Simulation summary

We ran PBEsol on a Bi dopant on a Te site in a sheet of ZrSeTe (under -2% of biaxial strain in its plane, 25% Bi) and found that its workfunction is 4.96 eV.
When orthorhombic Sr2CuO3(001) (space group #71) (19.1 Å film) is calculated with r2SCAN, the workfunction is 2.19 eV.
When β-Sn(001) (6.3 Å film) is calculated with r2SCAN+rVV10 (remark: doubtful), the workfunction is 4.21 eV. In experiments on Sn (A5, I41/amd), the work function is 4.31 eV (photoelectric).
When hexagonal AuCuSn2(11-20) (space group #187) (4.3 Å film) is calculated with PBE, the workfunction is 4.27 eV.
We ran PBEsol on the (010) surface of Zn2Al3 (space group Immm) (21.3 Å film) and found that its workfunction is 4.11 eV.
We ran LDA on the (010) surface of WMo2 (space group Cmmm) (19.8 Å film) and found that its workfunction is 4.93 eV.
We ran PBE on MnP-type PdSi(010) (space group #62) (5.2 Å film) and found that its workfunction is 4.48 eV.
When monoclinic NiAl3(010) (space group #12) (8.3 Å film) is calculated with PBE, the workfunction is 4.29 eV.